We ran HSE06 + spin-orbit coupling on the In0.5625Al0.3125Ga0.125As/InP heterojunction (substrate: InP(001)) and found that its band offset CBM(InP) − CBM(In0.5625Al0.3125Ga0.125As) is 0.0260 eV, its band offset VBM(In0.5625Al0.3125Ga0.125As) − VBM(InP) is 0.289 eV, its calculated energy gap of In0.5625Al0.3125Ga0.125As is 1.07 eV and its calculated energy gap of InP is 1.38 eV.
We ran HSE06 + spin-orbit coupling on Ge/Si0.25Ge0.6875Sn0.0625 on Si0.5Ge0.5(001) and found that its band offset CBM(Si0.25Ge0.6875Sn0.0625) − CBM(Ge) is -0.140 eV, its band offset VBM(Ge) − VBM(Si0.25Ge0.6875Sn0.0625) is 0.0896 eV, its calculated energy gap of Ge is 0.681 eV and its calculated energy gap of Si0.25Ge0.6875Sn0.0625 is 0.631 eV.
When the Cd0.75Zn0.25Se/Mg0.375Cd0.625Se heterojunction (substrate: Cd0.75Zn0.25Se(001)) is calculated with HSE06 + spin-orbit coupling, the band offset CBM(Cd0.625Mg0.375Se) − CBM(Zn0.25Cd0.75Se) is 0.289 eV, the band offset VBM(Zn0.25Cd0.75Se) − VBM(Cd0.625Mg0.375Se) is 0.257 eV, the calculated energy gap of Cd0.75Zn0.25Se is 1.54 eV and the calculated energy gap of Mg0.375Cd0.625Se is 2.08 eV.
We ran HSE06 + spin-orbit coupling on the InP0.75As0.25/Ga0.4375In0.5625Sb heterojunction (substrate: Al0.25Ga0.75Sb(001)) and found that its band offset CBM(In0.5625Ga0.4375Sb) − CBM(InAs0.25P0.75) is 0.408 eV, its band offset VBM(InAs0.25P0.75) − VBM(In0.5625Ga0.4375Sb) is -0.894 eV, its calculated energy gap of InP0.75As0.25 is 0.740 eV and its calculated energy gap of Ga0.4375In0.5625Sb is 0.254 eV.
When the Ga0.0625In0.9375As/AlSb0.75As0.25 heterojunction (substrate: In0.875Al0.125As(110)) is calculated with HSE06 + spin-orbit coupling, the band offset CBM(AlAs0.25Sb0.75) − CBM(In0.9375Ga0.0625As) is 1.21 eV, the band offset VBM(In0.9375Ga0.0625As) − VBM(AlAs0.25Sb0.75) is -0.0734 eV, the calculated energy gap of Ga0.0625In0.9375As is 0.333 eV and the calculated energy gap of AlSb0.75As0.25 is 1.47 eV.
When the β-Ga1.75Al0.25O3/β-Ga0.75Al1.25O3 heterojunction (substrate: β-Al0.5Ga1.5O3(010)) is calculated with a dielectric-dependent hybrid + spin-orbit coupling, the band offset CBM(β-Ga0.75Al1.25O3) − CBM(β-Ga1.75Al0.25O3) is 1.06 eV, the calculated energy gap of β-Ga1.75Al0.25O3 is 5.38 eV and the calculated energy gap of β-Ga0.75Al1.25O3 is 6.53 eV.
When the Si0.0625Ge0.90625Sn0.03125/Si heterojunction (substrate: Si(110)) is calculated with HSE06 + spin-orbit coupling (remark: a layer has next to no gap), the band offset CBM(Si) − CBM(Si0.0625Ge0.90625Sn0.03125) is -0.0351 eV and the calculated energy gap of Si is 1.12 eV.
When the In0.5625Al0.25Ga0.1875As/Ga0.9375Al0.0625Sb heterojunction (substrate: In0.6Ga0.4As(001)) is calculated with HSE06 + spin-orbit coupling, the band offset CBM(Al0.0625Ga0.9375Sb) − CBM(In0.5625Al0.25Ga0.1875As) is 0.666 eV, the band offset VBM(In0.5625Al0.25Ga0.1875As) − VBM(Al0.0625Ga0.9375Sb) is -0.926 eV, the calculated energy gap of In0.5625Al0.25Ga0.1875As is 0.954 eV and the calculated energy gap of Ga0.9375Al0.0625Sb is 0.694 eV.